crystal, symmetry, system, method, remark, result
IO4Tl(100), "I4_1/a, No. 88", slab thickness = 8.8 Å, DFT-r2SCAN, -, calculated smallest direct gap 2.280 eV
AlAsCa2Ge, "P-1, No. 2", "neutral missing calcium atom (8-fold site), 30-atom host supercell, chemical potentials taken from the elemental phases", DFT-PBEsol, -, formation energy 3.17 eV
Al2Ga2NP3(11-20), "P3m1, No. 156", slab thickness = 9.2 Å, DFT-r2SCAN, -, calculated smallest direct gap 1.980 eV
La3Ru2Zn9, "C2/m, No. 12", -, DFT-HSE06, -, density of states within about 0.4 eV of the Fermi level 0.525 states/eV per atom
F8SrY2(001), "C2, No. 5", slab thickness = 15.4 Å, HSE12, -, electron affinity 0.96 eV
CdGe2O6Sn, "C2/c, No. 15", -, DFT-HSE06, -, calculated band gap 2.11 eV
Al3CoLa3Sn2, "P31m, No. 157", "neutral cobalt-on-lanthanum antisite defect, calculated in a cell of 27 atoms", DFT-r2SCAN, doubtful, density of states within about 0.4 eV of the Fermi level 0.446 states/eV per atom; spin polarisation near the Fermi level 3.53 %; net spin moment of the cell 2.69 μB; largest spin moment on one atom 1.860 μB
Cu4PtSr, "P-6m2, No. 187", -, DFT-r2SCAN, -, lattice constant a 5.244 Å; lattice constant c 4.090 Å
Al6NiRu3, "Amm2, No. 38", -, HISS, -, density of states within about 0.4 eV of the Fermi level 0.215 states/eV per atom
Cl2Cu3S2, "I2_13, No. 199", -, DFT-r2SCAN, -, formation energy -0.33 eV/atom
HfMn2O3, "P-62c, No. 190", -, PET-OMat-S (machine-learned potential), -, shear modulus (Hill average) 54.90 GPa; Young's modulus (Hill average) 143.4 GPa; highest zone-centre vibration of the computed cell 582.9 cm⁻¹; energy of mixing from HfO and MnO in the P-62m structure -95.83 meV/atom; Poisson's ratio (Hill average) 0.306; longitudinal speed of sound in a polycrystal 5.113 km/s
B2Ta3, "P4/mbm, No. 127", "niobium-for-tantalum substitution (12-fold site), site fraction 1/24", DFT-PBEsol, -, density of states within about 0.4 eV of the Fermi level 0.286 states/eV per atom